HSE06 hybrid DFT run on HfO2 in Pca21, Mg on Hf's site, charge -1, spin 1/2, about C1 symmetry, nucleus: O with 3 Hf at 2.05 to 2.15 Å, 2.76 Å from the atom with the most spin (remark: this charge is never the stable one; the electron may be partly the host's own) finished: site-projected net spin of p character (PAW sphere) = 0.021 electrons
HSE06 hybrid DFT run on corundum (Al₂O₃), (Hf_Al–F_O) defect complex, charge +1, spin 1/2, about C1 symmetry, nucleus: O with 4 Al at 1.88 to 2.04 Å, 3.03 Å from the atom with the most spin finished: site-projected net spin of p character (PAW sphere) = 0.011 electrons